Calculated properties

Within r2SCAN, BaPbZrSnO6 (space group Pmm2) (remark: doubtful: it includes the strain energy of another functional's geometry) is found to have an enthalpy of mixing ΔH_mix from the P4mm end members Pb2ZrSnO6 and Ba2ZrSnO6 of 6.512 meV atom⁻¹.